nitrogen incorporated interstitially at the coincidence phase boundary between (111)-oriented Al3Sc and (0001)-oriented titanium, one solute per 0.87 nm² of interface, lattice-matched at 1:4 surface cells with a 0° twist, mismatch strain of -1.6% and -1.6% taken up by Ti
functional: RPBE
remark: not checked against measurements; an idealized interface, with no sites tried inside the Ti
segregation energy for the energetically preferred site, interstitial solute in bulk Al3Sc as reference (negative = stable segregation): -1.51 eV

Al3Sc(111) / SiO2(0001) α-quartz (O-terminated) coincidence interface containing interstitial C, most stable interstitial site, one solute atom per 0.87 nm², matched at 3:4 surface cells, rotated by 30°, SiO2 strained by 1.7% and 1.7%
functional: r2SCAN meta-GGA
remark: not checked against measurements; an idealized interface, with no sites tried inside the SiO2; the partner has distorted; a lower structure may exist
interstitial segregation energy with respect to bulk Al3Sc (negative if segregation is exothermic): -1.27 eV

interstitial hydrogen at the commensurate interface between Al3Sc(111) and the titanium-terminated TiN(111) surface, Γ = 1/0.87 atoms/nm², 1:4 interface supercell, twisted by 0°, TiN lattice strained -3.4% and -3.4%
functional: RPBE
remark: not checked against measurements; an idealized interface, with no sites tried inside the TiN
segregation energy for the energetically preferred site, interstitial solute in bulk Al3Sc as reference (negative = stable segregation): -1.29 eV

interstitial F at the Σ3 (112)[1-10] symmetric tilt grain boundary in L12 Al3Sc, one solute per 1.64 nm² of boundary area
functional: DFT (PBEsol)
remark: not checked against measurements
segregation energy for the energetically preferred site, interstitial solute in bulk Al3Sc as reference (negative = stable segregation): -1.03 eV

interstitial N at the coincidence interface of Al3Sc(111) with two sheets of graphene, one solute in every 0.87 nm², 3:16 surface cells coincident, 30° twist, graphene lattice strained by 1.8% and 1.8%
functional: rev-vdW-DF2
remark: not checked against measurements; an idealized interface, with no sites tried inside the graphene
segregation energy for the energetically preferred site, interstitial solute in bulk Al3Sc as reference (negative = stable segregation): -0.61 eV

interstitial H at the metastable form of the coincidence interface of Al3Sc(111) with N-terminated wurtzite AlN(000-1), Γ = 1/1.16 atoms/nm², 4:13 interface supercell, twisted by 13.9°, AlN lattice strained 3.2% and 3.2%
functional: r2SCAN meta-GGA
remark: not checked against measurements; an idealized interface, with no sites tried inside the AlN; the clean interface may be only metastable
segregation energy for the energetically preferred site, interstitial solute in bulk Al3Sc as reference (negative = stable segregation): -1.23 eV